{"compound": "Ru(chd)(CO)2 adsorbed on Al/Ru-terminated RuAl(110)", "system": "chd: 1,3-cyclohexadiene", "method": "rev-vdW-DF2", "shortest bond from adsorbate Ru to surface Al [Å]": 2.51, "shortest bond from adsorbate Ru to surface Ru [Å]": 2.71, "shortest bond from adsorbate C to surface Ru [Å]": 1.96, "longest Ru-C bond length within the adsorbate [Å]": 2.25, "longest C-C bond length within the adsorbate [Å]": 1.53, "C-O bond length within the adsorbate [Å]": 1.19}
{"compound": "amorphous Ga-Zn mixed oxide with a molar Ga-to-Zn ratio of 1:2", "system": "O atom (bonded to 1 Ga and 2 Zn; to 2 Ga and 1 Zn without the defect; 3.77 Å from the defect) at interstitial H (charge -1; as a hydroxyl; nearest metals Zn at 2.2 Å, Zn at 2.4 Å, Zn at 2.5 Å, Zn at 2.6 Å and Zn at 2.7 Å)", "method": "LAK on r2SCAN geometries", "remark": "such values missed their lab check; a learned potential made the glass; metals trap two of the electrons, and in HSE06 such forms are almost never as stable as charge +1; includes a lasting rearrangement of the glass; the sign means little, as η is near 1", "quadrupole coupling C_Q of ¹⁷O [MHz]": -4.52}
{"compound": "gas-phase abstraction step Cu(iPr-AMD) + H → Cu(CH₃CH(CH₂)NC(CH₃)NCH(CH₃)CH₃) + H₂", "system": "iPr-amd: N,N'-diisopropylacetamidinate", "method": "transition-state theory with Eckart tunneling on ωB97M-V//ωB97X-D3(BJ)", "remark": "not checked against measurements; the pair may be trapped as a complex", "log10 of the rate constant in cm³ molecule⁻¹ s⁻¹ (100 °C, high-pressure limit)": -13.2}
{"compound": "Cu3Al", "space_group": "Pmmn", "system": "free-standing 0.39 nm thick (010) film, with the a axis shorter than b, 3 atomic layers, both faces Al/Cu-terminated", "method": "r²SCAN", "remark": "this method missed its lab check on elements' work functions", "work function [eV]": 4.26}
{"compound": "La₂Si₂O₇ glass", "system": "one N2 molecule, transition state with closest guest–host pair N···O at 2.39 Å, in one cell's bottleneck centred 1.9 Å from the nearest atom of the glass without the guest", "method": "r2SCAN+rVV10", "remark": "a learned potential made the glass; bonds of the glass change; what the saddle joins is unconfirmed; a lower path may be missing; the top is approximate, as no saddle converged", "harmonic wavenumber of the guest with the glass held still (highest mode) [cm-1]": 2350, "harmonic wavenumber of the guest with the glass held still (2nd highest mode) [cm-1]": 370, "harmonic wavenumber of the guest with the glass held still (3rd highest mode) [cm-1]": 360, "harmonic wavenumber of the guest with the glass held still (4th highest mode) [cm-1]": 340, "harmonic wavenumber of the guest with the glass held still (5th highest mode) [cm-1]": 300}
{"compound": "NH₂* on F-precovered Mo(321), 10.8 F nm⁻²", "system": "surface cell area 1.11 nm²", "method": "rev-vdW-DF2", "remark": "this method missed its lab check on clean surfaces", "formation energy (against NH3(g) and H2(g)) [eV]": -0.72, "change in adsorption energy from the clean surface (positive if weaker) [eV]": 1.00}
{"compound": "amorphous In-Zn mixed oxide with a molar In-to-Zn ratio of 2:1", "system": "O atom (neighbours In at 2.15 Å (which has 6 O), In at 2.17 Å (5 O), In at 2.28 Å (6 O), In at 2.37 Å (5 O); 2.5 Å from the defect) at an O vacancy (charge +2; the missing O was bonded to 3 In; nearest metals In at 2.3 Å, In at 2.7 Å, In at 2.8 Å, Zn at 2.9 Å and Zn at 3.0 Å)", "method": "r²SCAN", "remark": "such values missed their lab check; a learned potential made the glass; includes a lasting rearrangement of the glass", "quadrupole coupling C_Q of ¹⁷O [MHz]": 3.29, "field-gradient asymmetry η": 0.73}
{"compound": "ordered In₀.₅Al₀.₅P", "space_group": "P4̄m2", "system": "substitutional lanthanum impurity at the indium site, best-case growth conditions for incorporation, μ_La = -2.87 eV and μ_In = 0 eV with the elemental standard states as zero", "method": "r2SCAN with HSE06 band edges", "remark": "not checked against measurements", "formation energy with Fermi level at valence band top (charge 0) [eV]": 2.27, "formation energy with Fermi level in mid gap [eV]": 2.27}